Calculated properties

We ran DFT-HSE06 on trigonal Ge2Se3 (P-31m, no. 162) and found that its heat of formation is -0.29 eV per atom.

When cubic ZnLi2F4 (Fd-3m, no. 227) is calculated with DFT-r2SCAN, the heat of formation is -2.90 eV per atom.

When tetragonal SnRh3Sc4 (P4/mmm, no. 123) is calculated with DFT-r2SCAN, the heat of formation is -0.89 eV per atom.

We ran r2SCAN+rVV10 on tetragonal Sn2Pb3Nb3Ti6K (I4mm, no. 107) and found that its heat of formation is -0.02 eV per atom.

We ran r2SCAN+D4 on trigonal Pt2CuSe6 (P-31m, no. 162) and found that its heat of formation is -0.30 eV per atom.

We ran HSEsol on Ca4TiN4 (P-1) and found that its heat of formation is -1.28 eV per atom.

We ran DFT-r2SCAN on La9Ir2In8 (Cmmm) and found that its heat of formation is -0.68 eV per atom.

When ThPdIn (P-62m) is calculated with DFT-r2SCAN, the heat of formation is -0.81 eV per atom.

We ran DFT-r2SCAN on Cr2WO6 (P-31m) and found that its heat of formation is -2.37 eV per atom.

When hexagonal Lu2GdCs3O6 (P6_3/mcm, no. 193) is calculated with DFT-r2SCAN, the heat of formation is -2.84 eV per atom.

We ran DFT-r2SCAN on tetragonal VO2 (I4/m, no. 87) and found that its heat of formation is -2.56 eV per atom. Measurements on VO2 (α) find a formation enthalpy of -713.7 kJ/mol, or -2.466 eV/atom (298 K).

We ran DFT-r2SCAN on orthorhombic SnCa2 and found that its heat of formation is -0.77 eV per atom.

When trigonal Fe8TaHf3 (P3m1, no. 156) is calculated with DFT-r2SCAN, the heat of formation is -0.20 eV per atom.

We ran r2SCAN+rVV10 on hexagonal BeBaSi (P6_3/mmc, no. 194) and found that its heat of formation is -0.24 eV per atom.

We ran r2SCAN+rVV10 on Nb2VAl (Fm-3m) and found that its heat of formation is -0.06 eV per atom.

When Pt5Au3Zn4 (P2/m) is calculated with DFT-r2SCAN, the heat of formation is -0.39 eV per atom.

We ran DFT-r2SCAN on tetragonal HfScSi (P4/nmm, no. 129) and found that its heat of formation is -0.63 eV per atom.

We ran DFT-r2SCAN on rhombohedral Fe2As (R-3m, no. 166) and found that its heat of formation is -0.04 eV per atom.

We ran r2SCAN+rVV10 on tetragonal TlHg2I (I4/mmm, no. 139) and found that its heat of formation is -0.25 eV per atom.

We ran DFT-r2SCAN on orthorhombic SnFeNb (Pnma, no. 62) and found that its heat of formation is 0.00 eV per atom.

When monoclinic RuB2 (C2/m, no. 12) is calculated with DFT-r2SCAN, the heat of formation is -0.28 eV per atom.

We ran DFT-r2SCAN on orthorhombic TiLu2O5 (Cmcm, no. 63) and found that its heat of formation is -3.63 eV per atom.

When rhombohedral Pb2Na2TeSe2 (R-3m, no. 166) is calculated with DFT-r2SCAN, the heat of formation is -0.86 eV per atom.

When MgZn7O8 (P3m1) is calculated with DFT-r2SCAN, the heat of formation is -1.79 eV per atom.

We ran DFT-r2SCAN on trigonal Au6V9Nb3C8 (P3, no. 143) and found that its heat of formation is -0.48 eV per atom.

When AgIn5Se8 (F-43m) is calculated with r2SCAN+rVV10, the heat of formation is -0.63 eV per atom.

When Ni4O7 (P3m1) is calculated with DFT-r2SCAN, the heat of formation is -0.79 eV per atom.

We ran DFT-HSE06 on Ga23Ge2As12P11 (P3m1) and found that its heat of formation is -0.42 eV per atom.

When orthorhombic Zn5BeP4 (Pmmn, no. 59) is calculated with DFT-r2SCAN, the heat of formation is -0.27 eV per atom.

When tetragonal Ta7Se2S (P4/nmm, no. 129) is calculated with r2SCAN+rVV10, the heat of formation is -0.53 eV per atom.

When orthorhombic Al2NiNa (Cmcm, no. 63) is calculated with DFT-r2SCAN, the heat of formation is -0.18 eV per atom.

We ran DFT-r2SCAN on trigonal ZrCe2N3 (P-3m1, no. 164) and found that its heat of formation is -1.78 eV per atom.